First-principles data

Q: What does RPBE + defect scattering theory give for WSi2 (space group I4/mmm) (remark: not checked against measurements; this defect holds the excess only below a site fraction of about 8e-03 at 400 °C; only the initial slope, as a whole at.% may add far less; may not be converged with the cell's size)?
A: The residual resistivity per at.% excess W in the dilute limit, with Si vacancies as the compensating defect is 369 μΩ·cm.